First-principles data

With r2SCAN, we obtain for the (001) surface of TaCo4Ni15 [P4/mmm] an energy of adsorption of H₂O (r²SCAN meta-GGA) of -0.53 eV.
With r2SCAN, we obtain for a (001)-oriented surface of W₂Al [P4₂/mnm] an energy of adsorption of H₂O (r²SCAN meta-GGA) of -0.95 eV, an energy of adsorption of NH₃ (r²SCAN meta-GGA) of -1.35 eV and an adsorption energy of H₂O relative to that of NH₃ at the r²SCAN level of 0.399 eV.
With r2SCAN, we obtain for a (110)-oriented surface of Y₂AgGa [Fm3̄m] an energy of adsorption of H₂O (r²SCAN meta-GGA) of -1.08 eV, an energy of adsorption of NH₃ (r²SCAN meta-GGA) of -1.07 eV and an adsorption energy of H₂O relative to that of NH₃ at the r²SCAN level of -0.007 eV.
Calculations on Ta3W13 [Amm2] with r2SCAN yield an energy of adsorption of H₂O (r²SCAN meta-GGA) of -0.90 eV, an energy of adsorption of NH₃ (r²SCAN meta-GGA) of -1.27 eV and an adsorption energy of H₂O relative to that of NH₃ at the r²SCAN level of 0.366 eV.
Calculations on a (101)-oriented surface of Ag₆ZnIn₃ [P2₁/m] with r2SCAN yield an energy of adsorption of H₂O (r²SCAN meta-GGA) of -0.25 eV, an energy of adsorption of NH₃ (r²SCAN meta-GGA) of -0.46 eV and an adsorption energy of H₂O relative to that of NH₃ at the r²SCAN level of 0.216 eV.
With r2SCAN, we obtain for the (010) surface of Ni2PtB [Pnma] (slab: large) an energy of adsorption of H₂O (r²SCAN meta-GGA) of -0.81 eV, an energy of adsorption of NH₃ (r²SCAN meta-GGA) of -1.18 eV and an adsorption energy of H₂O relative to that of NH₃ at the r²SCAN level of 0.375 eV.
Calculations on a (210)-oriented surface of GdIrCu [Pnma] (slab: large) with r2SCAN yield an energy of adsorption of H₂O (r²SCAN meta-GGA) of -0.85 eV, an energy of adsorption of NH₃ (r²SCAN meta-GGA) of -0.97 eV and an adsorption energy of H₂O relative to that of NH₃ at the r²SCAN level of 0.12 eV.
With r2SCAN, we obtain for a (011)-oriented surface of MnP-type nickel monosilicide an energy of adsorption of H₂O (r²SCAN meta-GGA) of -0.61 eV, an energy of adsorption of NH₃ (r²SCAN meta-GGA) of -1.19 eV and an adsorption energy of H₂O relative to that of NH₃ at the r²SCAN level of 0.575 eV.
With r2SCAN, we obtain for a (131)-oriented surface of RuIr₅ [Cmmm] an energy of adsorption of H₂O (r²SCAN meta-GGA) of -0.68 eV, an energy of adsorption of NH₃ (r²SCAN meta-GGA) of -1.26 eV and an adsorption energy of H₂O relative to that of NH₃ at the r²SCAN level of 0.581 eV.
With r2SCAN, we obtain for the (110) surface of B2 MgAg [Pm-3m] an energy of adsorption of H₂O (r²SCAN meta-GGA) of -0.63 eV, an energy of adsorption of NH₃ (r²SCAN meta-GGA) of -0.80 eV and an adsorption energy of H₂O relative to that of NH₃ at the r²SCAN level of 0.169 eV.
Calculations on a (0001)-oriented surface of Y₂Cu₇ [R3̄m] with r2SCAN yield an energy of adsorption of H₂O (r²SCAN meta-GGA) of -0.98 eV, an energy of adsorption of NH₃ (r²SCAN meta-GGA) of -1.04 eV and an adsorption energy of H₂O relative to that of NH₃ at the r²SCAN level of 0.061 eV.
Calculations on hexagonal nickel monoantimonide with r2SCAN yield an energy of adsorption of H₂O (r²SCAN meta-GGA) of -0.30 eV, an energy of adsorption of NH₃ (r²SCAN meta-GGA) of -0.74 eV and an adsorption energy of H₂O relative to that of NH₃ at the r²SCAN level of 0.442 eV.